Simulation summary

## wurtzite AlN with La on 16.7% of the cation sites, with the dopants filling adjacent basal planes in turn, stress-free, Al40La8N48 cell
PBEsol results
remark: the same calculation in r2SCAN+rVV10 missed its lab check
electromechanical coupling factor kt²: 6.8 %

## wurtzite ZnO doped with 66.7% Mg on the cation sites, (0001) film at -1% biaxial strain, one quasi-random Mg32Zn16O48 cell
r2SCAN+rVV10 results
remark: not checked against measurements
electromechanical coupling factor kt²: 15.1 %

## wurtzite ZnO with Be on 8.33% of the cation sites, (0001) film at -2% biaxial strain, one quasi-random Zn44Be4O48 cell
LDA results
remark: not checked against measurements
electromechanical coupling factor kt²: 4.4 %

## wurtzite AlN alloyed with Mg and Ti at 16.7% and 16.7% of the cation sites, respectively, (0001) film at +3% biaxial strain, one quasi-random Al32Mg8Ti8N48 cell
r2SCAN results
remark: the same calculation in r2SCAN+rVV10 missed its lab check; functionals disagree widely
electromechanical coupling factor kt²: 31.3 %

## wurtzite AlN alloyed with Zn and Zr at 16.7% and 16.7% of the cation sites, respectively, stress-free, one quasi-random Al32Zn8Zr8N48 cell
PBEsol results
remark: the same calculation in r2SCAN+rVV10 missed its lab check
electromechanical coupling factor kt²: 13.4 %

## wurtzite polymorph of Zn0.67Mg0.33O with Se substituting for 8.33 of every 100 anions, stress-free, one quasi-random Zn32Mg16O44Se4 cell
LDA results
remark: not checked against measurements
electromechanical coupling factor kt²: 10.7 %

## wurtzite AlN doped with 2.08% B on the cation sites, stress-free, one quasi-random Al47BN48 cell
PBEsol results
remark: the same calculation in r2SCAN+rVV10 missed its lab check
electromechanical coupling factor kt²: 7.3 %

## wurtzite AlN doped with 50% Er on the cation sites, stress-free, one quasi-random Al24Er24N48 cell
HSE06 results
remark: the same calculation in r2SCAN+rVV10 missed its lab check
electromechanical coupling factor kt²: 23.0 %

## wurtzite GaN alloyed with Li and Ti at 4.17% and 8.33% of the cation sites, respectively, stress-free, one quasi-random Ga42Ti4Li2N48 cell
r2SCAN+rVV10 results
remark: not checked against measurements
electromechanical coupling factor kt²: 1.9 %

## wurtzite GaN alloyed with Zn and Mo at 12.5% and 4.17% of the cation sites, respectively, stress-free, one quasi-random Ga40Zn6Mo2N48 cell
r2SCAN results
remark: not checked against measurements
electromechanical coupling factor kt²: 1.3 %

## wurtzite AlN with Y on 33.3% of the cation sites, (0001) film at 0% biaxial strain, one quasi-random Al32Y16N48 cell
PBEsol results
remark: the same calculation in r2SCAN+rVV10 missed its lab check
electromechanical coupling factor kt²: 15.7 %

## wurtzite Al0.67Sc0.33N alloyed with Mg and Hf at 2.08% and 2.08% of the cation sites, respectively, stress-free, one quasi-random Al30Sc16HfMgN48 cell
LDA results
remark: the same calculation in r2SCAN+rVV10 missed its lab check
electromechanical coupling factor kt²: 28.8 %